Calculated properties

Crystal, Space group, Case, Method, Remark, Surface energy [J/m2], observed
TiNbRu3Al, Amm2, "(010) surface, 8.6 Å film", rMS-RPBEl, doubtful: it includes the strain energy of another functional's geometry, 2.68, -
HfNiGe, Pnma, "(100) slab, 9.7 Å thick layer", DFT (r2SCAN), -, 2.40, -
SrScCuSeTe2, Cmcm, "(110) slab, 4.0 Å thick layer", DFT (PBEsol), -, 0.61, -
Ti3NiS6, R-3, "(11-20) surface, 11.5 Å film", r2SCAN+rVV10, doubtful: it includes the strain energy of another functional's geometry, 0.84, -
SrTl, Pm-3m, "(110) slab, 11.4 Å thick layer", r2SCAN+D3(BJ), -, 0.67, -
PtPd2Te6, R-3, "(11-20) slab, 10.5 Å thick layer", HISS, doubtful: it includes the strain energy of another functional's geometry, 0.31, -
Ti6Co7, R-3m, "(10-11) slab, 4.0 Å thick layer", MEAM (force field), -, 2.71, -
CdHgS2, Pna21, "(100) slab, 7.2 Å thick layer", DFT (LDA), doubtful: it includes the strain energy of another functional's geometry, 0.45, -
BaSF, C2/m, "(100) surface, 11.7 Å film", DFT (PBEsol), -, 0.66, -
Ca2BiS, R-3m, "(11-20) slab, 4.0 Å thick layer", hybrid DFT (HSE06), doubtful: it includes the strain energy of another functional's geometry, 0.60, -
Cs3F2Cl, P-3m1, "(11-20) surface, 11.0 Å film", DFT (r2SCAN), -, 0.23, -
Ti5WZn2, I4/mmm, "(100) slab, 11.3 Å thick layer", HISS, doubtful: it includes the strain energy of another functional's geometry, 2.32, -
HfTiPdCu, P4mm, "(110) slab, 6.8 Å thick layer", DFT (r2SCAN), -, 1.83, -
CoGa2, Cmcm, "(001) slab, 6.9 Å thick layer", HISS, doubtful: it includes the strain energy of another functional's geometry, 1.45, -
V2Ir3Al, P4/mmm, "(110) slab, 7.9 Å thick layer", DFT (PBEsol), -, 3.05, -
YNi4GaAl2, R-3m, "(10-10) slab, 5.8 Å thick layer", DFT (r2SCAN), -, 1.88, -
BaCaZnBi2, Cmc21, "(100) surface, 9.5 Å film", DFT (PBEsol), -, 0.65, -
MgSc2Hf, P4/mmm, "(110) slab, 4.5 Å thick layer", r2SCAN+SOC, doubtful: it includes the strain energy of another functional's geometry, 1.23, -
Y2Ti2O5S2 (yttrium titanium oxysulfide), I4/mmm, "(101) slab, 11.1 Å thick layer", hybrid DFT (HSE06), -, 1.00, -
SbAlTe3, P-1, "(001) surface, 21.5 Å film", DFT (PBEsol), -, 0.16, -
CaLa2ZrO6, R-3, "(10-10) slab, 3.4 Å thick layer", MACE-MPA-0 (machine-learned potential), -, 0.75, -
Ir8Pt, I4/mmm, "(101) surface, 6.9 Å film", DFT (r2SCAN), -, 2.99, -
Sr6RhGa2, P-62m, "(10-10) slab, 22.9 Å thick layer", DFT (r2SCAN), -, 0.51, -
Pt3Ag5, P4/mmm, "(110) slab, 4.0 Å thick layer", PET-OMAD-S (machine-learned potential), -, 1.50, -
Pt (platinum), P63/mmc, "(10-11) slab, 8.6 Å thick layer", TM, doubtful: it includes the strain energy of another functional's geometry, 2.12, Pt (Fm-3m): mean surface energy 2.28 J/m² (solid at melting point)
ZrIr2In, I4/mmm, "(100) slab, 4.3 Å thick layer", DFT (LDA), doubtful: it includes the strain energy of another functional's geometry, 2.15, -
HfIrIn, P-62m, "(10-10) slab, 22.1 Å thick layer", hybrid DFT (HSE06), doubtful: it includes the strain energy of another functional's geometry, 1.99, -
HfTiSi, P-62m, "(10-10) slab, 12.0 Å thick layer", r2SCAN+SOC, -, 2.55, -
SrCo2PAs, I4mm, "(100) slab, 3.8 Å thick layer", MACE-MPA-0 (machine-learned potential), -, 1.12, -
Pd6InBi2, P-62m, "(10-10) slab, 19.5 Å thick layer", MACE-MPA-0 (machine-learned potential), -, 0.87, -
Al4AsSb3, P3m1, "(11-20) surface, 10.6 Å film", DFT (r2SCAN), -, 0.56, -
Ag2SnTiS4, Pmn21, "(110) slab, 10.5 Å thick layer", PET-OMat-S (machine-learned potential), -, 0.09, -